Simulation summary

With r2SCAN+rVV10, we obtain for Sr<sub>2</sub>PtAgSn<sub>2</sub> (Pmc2<sub>1</sub>) a calculated density of 7.84 g/cm3, a formation energy ΔE<sub>cp</sub> relative to the most competing phases of 37 meV/atom, a crystal binding energy relative to isolated atoms of 4.08 eV atom⁻¹ and an electronic density of states at the Fermi level N(E<sub>F</sub>) of 0.49 per eV per atom.
Calculations on Hf3GeN2 (P63/mmc) with DFT-r2SCAN yield a calculated density of 12.66 g/cm3, a formation energy ΔE<sub>cp</sub> relative to the most competing phases of 97 meV/atom, a crystal binding energy relative to isolated atoms of 6.84 eV atom⁻¹ and an electronic density of states at the Fermi level N(E<sub>F</sub>) of 0.28 per eV per atom.
With r2SCAN+rVV10, we obtain for CsAgHfSe<sub>3</sub> (P2<sub>1</sub>/m) a calculated density of 6.49 g/cm3, a formation energy ΔE<sub>cp</sub> relative to the most competing phases of -16 meV/atom and a crystal binding energy relative to isolated atoms of 4.39 eV atom⁻¹.
With r2SCAN+rVV10, we obtain for NaErP<sub>2</sub>S<sub>6</sub> (P-31c) a calculated density of 3.22 g/cm3 and a formation energy ΔE<sub>cp</sub> relative to the most competing phases of 37 meV/atom.
With r2SCAN+rVV10, we obtain for Ruddlesden-Popper barium orthostannate a calculated density of 6.66 g/cm3, a formation energy ΔE<sub>cp</sub> relative to the most competing phases of -29 meV/atom and a crystal binding energy relative to isolated atoms of 5.43 eV atom⁻¹. As measured, Ba2SnO4 (I4/mmm) has a density of 6.4 g/cm³ (nanostructure, experimental, nanocrystalline powder, hydrostatic in toluene).
Calculations on Hf<sub>2</sub>Ta<sub>2</sub>C<sub>3</sub>S (R3m) (spin polarisation off) with DFT-r2SCAN yield a calculated density of 12.54 g/cm3, a crystal binding energy relative to isolated atoms of 7.76 eV atom⁻¹ and an electronic density of states at the Fermi level N(E<sub>F</sub>) of 0.258 per eV per atom.
With DFT-r2SCAN, we obtain for Pd<sub>4</sub>SnAs (Pnma) a calculated density of 10.55 g/cm3, a formation energy ΔE<sub>cp</sub> relative to the most competing phases of 19 meV/atom, a crystal binding energy relative to isolated atoms of 4.21 eV atom⁻¹ and an electronic density of states at the Fermi level N(E<sub>F</sub>) of 0.29 per eV per atom.
With r2SCAN+rVV10, we obtain for FeVTe<sub>2</sub> (P2<sub>1</sub>/c) (spin polarisation off) a calculated density of 7.17 g/cm3, a crystal binding energy relative to isolated atoms of 3.82 eV atom⁻¹ and an electronic density of states at the Fermi level N(E<sub>F</sub>) of 1.438 per eV per atom.
Calculations on TiP<sub>2</sub> (titanium diphosphide) (Pnma) with DFT-r2SCAN yield a calculated density of 4.28 g/cm3, a crystal binding energy relative to isolated atoms of 4.70 eV atom⁻¹ and an electronic density of states at the Fermi level N(E<sub>F</sub>) of 0.20 per eV per atom. In experiments on TiP2 (phase not stated), the density is 4.272 g/cm³ (X-ray).
With DFT-r2SCAN, we obtain for Ge15RuTe8Se8 (P1) a calculated density of 5.84 g/cm3, a formation energy ΔE<sub>cp</sub> relative to the most competing phases of 119 meV/atom and a crystal binding energy relative to isolated atoms of 3.28 eV atom⁻¹.
Calculations on spinel nickel germanate with r2SCAN+U+rVV10 yield a calculated density of 6.08 g/cm3 and a formation energy ΔE<sub>cp</sub> relative to the most competing phases of -43 meV/atom.
Calculations on CuAlSiSe<sub>4</sub> (I-4) with r2SCAN+rVV10 yield a calculated density of 4.52 g/cm3, a formation energy ΔE<sub>cp</sub> relative to the most competing phases of 1 meV/atom and a crystal binding energy relative to isolated atoms of 3.99 eV atom⁻¹. Experimentally, CuAlSiSe4 (tetragonal) has a density of 4.23 g/cm³.
With DFT-r2SCAN, we obtain for Ca<sub>3</sub>ScCrO<sub>6</sub> (R-3c) a calculated density of 3.96 g/cm3, a formation energy ΔE<sub>cp</sub> relative to the most competing phases of 15 meV/atom and a crystal binding energy relative to isolated atoms of 6.00 eV atom⁻¹.
Calculations on HfTeSe (P3m1) with r2SCAN+D4 yield a calculated density of 7.44 g/cm3 and a formation energy ΔE<sub>cp</sub> relative to the most competing phases of 8 meV/atom.
With DFT-r2SCAN, we obtain for Ag<sub>4</sub>Sn (I4/m) a calculated density of 9.89 g/cm3, a formation energy ΔE<sub>cp</sub> relative to the most competing phases of 26 meV/atom, a crystal binding energy relative to isolated atoms of 2.92 eV atom⁻¹ and an electronic density of states at the Fermi level N(E<sub>F</sub>) of 0.26 per eV per atom. In experiments on Ag4Sn (Mg type (hP2), P63/mmc), the density is 10 g/cm³.
With r2SCAN+rVV10, we obtain for AgBi<sub>7</sub>Sb<sub>24</sub>Se<sub>48</sub> (Cm) a calculated density of 6.07 g/cm3, a formation energy ΔE<sub>cp</sub> relative to the most competing phases of 30 meV/atom, a crystal binding energy relative to isolated atoms of 3.01 eV atom⁻¹ and an electronic density of states at the Fermi level N(E<sub>F</sub>) of 0.13 per eV per atom.
With r2SCAN0, we obtain for Ca<sub>23</sub>MgZr<sub>4</sub>O<sub>32</sub> (Cmmm) a calculated density of 3.55 g/cm3 and a formation energy ΔE<sub>cp</sub> relative to the most competing phases of 32 meV/atom.
Calculations on zirconium carbosulfide MAX phase with DFT-r2SCAN yield a calculated density of 6.06 g/cm3, a formation energy ΔE<sub>cp</sub> relative to the most competing phases of -55 meV/atom, a crystal binding energy relative to isolated atoms of 7.04 eV atom⁻¹ and an electronic density of states at the Fermi level N(E<sub>F</sub>) of 0.17 per eV per atom. As measured, it has a density of 6.2 g/cm³.
With r2SCAN+rVV10, we obtain for RbBa2Sb5 (Cmc21) a calculated density of 5.33 g/cm3, a formation energy ΔE<sub>cp</sub> relative to the most competing phases of 12 meV/atom and a crystal binding energy relative to isolated atoms of 3.21 eV atom⁻¹.
Calculations on Ti<sub>2</sub>InN (P6<sub>3</sub>/mmc) with DFT-r2SCAN yield a calculated density of 6.52 g/cm3, a formation energy ΔE<sub>cp</sub> relative to the most competing phases of -52 meV/atom, a crystal binding energy relative to isolated atoms of 5.34 eV atom⁻¹ and an electronic density of states at the Fermi level N(E<sub>F</sub>) of 0.55 per eV per atom. As measured, it has a density of 6.54 g/cm³ (theoretical density from lattice parameters).
With r2SCAN+rVV10, we obtain for Zr4NbTe4 (I4/m) a calculated density of 7.29 g/cm3, a formation energy ΔE<sub>cp</sub> relative to the most competing phases of 12 meV/atom, a crystal binding energy relative to isolated atoms of 5.47 eV atom⁻¹ and an electronic density of states at the Fermi level N(E<sub>F</sub>) of 0.45 per eV per atom.
With r2SCAN+rVV10, we obtain for ordered AgAlSe<sub>1.5</sub>S<sub>0.5</sub> (C2) a calculated density of 4.82 g/cm3, a formation energy ΔE<sub>cp</sub> relative to the most competing phases of 2 meV/atom and a crystal binding energy relative to isolated atoms of 3.88 eV atom⁻¹.
With r2SCANh, we obtain for Hg<sub>8</sub>Zn<sub>7</sub>VO<sub>16</sub> (C2/m) a calculated density of 9.26 g/cm3 and a formation energy ΔE<sub>cp</sub> relative to the most competing phases of 140 meV/atom.
With r2SCAN+rVV10, we obtain for CaMg<sub>2</sub>Bi<sub>2</sub> (P-3m1) a calculated density of 5.66 g/cm3, a formation energy ΔE<sub>cp</sub> relative to the most competing phases of -93 meV/atom and a crystal binding energy relative to isolated atoms of 2.89 eV atom⁻¹. When it is measured, the density is 5.8 g/cm³ (Al2CaSi2 type, direct density measurement).